First-principles data

Calculations on V2WMo2 (space group R-3m, rhombohedral) with SevenNet-l3i5 (machine-learned potential) yield an arithmetic mean of the Voigt and Reuss shear moduli of 44.90 GPa, an E_Hill of 127.2 GPa, a c11 of 309.3 GPa, a c12 of 212.9 GPa, a c13 of 234.8 GPa and a c33 of 324.7 GPa.